Computed values

Calculations on the Σ5 (210)[001] symmetric tilt GB in CsCl-type RuAl with Co on Ru sites (areal solute density 0.84 atoms/nm²) with PBEsol + Landauer transport (remark: the same calculation in r2SCAN missed its lab check on pure metals' clean boundaries; what a magnetic solute adds depends strongly on the functional; may not be converged) yield a spin-up channel area-specific resistance of 3.68 fΩ m² and a spin-down specific resistance of 3.63 fΩ m².